PET-OMat-S (machine-learned potential) predicts that intermetallic FeCu₃Ni₃ in R3m, No. 160 has a softest optical mode frequency at q = 0 (negative if unstable) of 54.10 1/cm.